[HSE06] hexagonal TiCu₂Al [#194], (0001)-plane biaxial strain: +0.75%: theoretical bandgap = 0.00 eV
[PET-MAD-S 1.6 (machine-learned potential)] tetragonal VAgZn₆ [#123] (remark: doubtful: it relaxed to a cell whose proportions differ from the given one's by over 8%): formation energy = -0.02 eV per atom
[LDA] trigonal Mo₂SSe₃ [#156], (0001)-plane biaxial strain: +3%: theoretical bandgap = 0.25 eV
[rVV10] triclinic C₈H₆Br₄ [#2] (remark: doubtful): electron effective mass m* = 2.72 m₀